tetragonal Cu4Ta5Ge4 (space group I4/m); HSE06; calculated band gap 0.00 eV
orthorhombic perovskite caesium lead chloride, neutral Kr_i defect, 40-atom host supercell; AM05; calculated widest gap near the Fermi level 2.494 eV; calculated gap between filled and empty levels 2.494 eV